DFT results

Within DFT-HSE06, Al5N6Y (#156) is found to have a calculated energy band gap of 3.7 eV.
Zr3SiO8 (P2/m) (at 10 GPa) was studied in vdW-DF-C09, where its electron band mass equals 0.71 m_0.
Within MACE-MPA-0 (machine-learned potential), HgZnC2O6 (R-3) is found to have a lowest q = 0 optical phonon frequency ν_opt (minus sign if imaginary) of 89.73 cm^-1.
Within MACE-MPA-0 (machine-learned potential), InN5Sc4 (#166) (+1.6% (0001) biaxial strain) is found to have a strain energy per atom of 8.233 meV per atom and a mean in-plane stress σ_∥ (positive = tensile) of 6.838 GPa.